a mean-field microkinetic model on RPBE//rev-vdW-DF2 (worse than guessing on published processes) gives three-step thermal ALD of ZrAl3 (ZrBr4 pulse, then Al(CH3)3 pulse, then H2 pulse) on Al-terminated D023-ZrAl3(110) (doses: 10 Pa for 2 s then 100 Pa for 10 s then 100 Pa for 10 s, with 5 s purges) (remark: this model missed its lab check; saturation is unsure, as dense layers rebuild the surface; no growth of ZrAl3, with solid ZrC favoured; that may be false, as this functional puts deposition too far uphill) a net Al gain per ALD cycle at a substrate temperature of 200 °C of 0.048 atoms/nm² and a net Zr gain per ALD cycle at a substrate temperature of 200 °C of 0.00 atoms/nm².